Computed values

Compound  Space group  Method  Lowest optical phonon at the zone centre (negative if imaginary) [cm⁻¹]
AlGaO4Pb  P4/nbm  B3LYP  -87.95